According to PET-MAD-S 1.6 (machine-learned potential), Ag<sub>2</sub>PdO<sub>2</sub> (space group No. 71) (+1.5% shear deformation between [010] and [001]) has an energy relative to the unstrained cell of 0.100 meV/atom and a shear stress of 0.142 GPa.